DFT results

RuCoSi4 (ruthenium cobalt silicide) [#166], at 4 GPa
functional: PET-OMat-S (machine-learned potential)
volume: 13.7 Å^3/atom

TaNb2VO10 [Pm], at 12 GPa
functional: PBE+U
computed E_g: 1.73 eV

Ni2YB2C [#139], at 6 GPa
functional: PET-OMat-S (machine-learned potential)
volume: 10.5 Å^3/atom

AuBiSn2O6 (gold bismuth tin oxide) [#25]
functional: MACE-MPA-0 (machine-learned potential)
E_form: -1.20 eV atom⁻¹

MoWO2S2 [#187], at 4 GPa
functional: PBE+D3(BJ)
lattice parameter a: 2.951 Å
lattice constant c: 10.79 Å
crystal density: 7.673 g/cc
nearest-neighbor distance averaged over all atoms: 2.222 Å
smallest first-neighbour distance of sulfur: 2.368 Å
longest S bond length in the first coordination shell: 2.368 Å

Sr2TiZrO6 [P4mm]
functional: MACE-MPA-0 (machine-learned potential)
E_form: -3.32 eV atom⁻¹

half-Heusler FeTaSb
functional: r2SCAN
electron effective mass m*: 0.35 m_0

cubic TiBaO3, +4.5% uniaxial strain along [001]
functional: PBEsol
crystal density: 5.994 g/cc
nearest-neighbor distance averaged over all atoms: 2.155 Å
smallest first-neighbour distance of barium: 2.786 Å
longest Ba bond length in the first coordination shell: 2.865 Å
mean transverse normal strain: -1.048 %
observed: unstrained TiBaO3 (cubic, Pm-3m): density = 6.02 g/cm³

epsilon-FeSi [#198], +1.6% uniaxial strain along [111]
functional: GW (G0W0@PBEsol)
remark: doubtful: the gap is so narrow that the bands may be crossed or inverted
computed E_g: 0.12 eV
observed: unstrained FeSi (B20, P213): band gap = 0.06 eV (approximate value)

Cu4NH [P-43m], -1.2% biaxial strain in the (001) plane
functional: PBEsol
crystal density: 7.043 g/cc
nearest-neighbor distance averaged over all atoms: 1.655 Å
smallest first-neighbour distance of nitrogen: 1.837 Å
longest N bond length in the first coordination shell: 1.837 Å
strain perpendicular to the (001) plane: 2.185 %

ordered Si0.625Ge0.375 [#215]
functional: r2SCAN
lowest q = 0 optical phonon frequency ν_opt (minus sign if imaginary): 108.0 1/cm

TaS2 (tantalum sulfide), sheet
functional: LDA
workfunction: 6.19 eV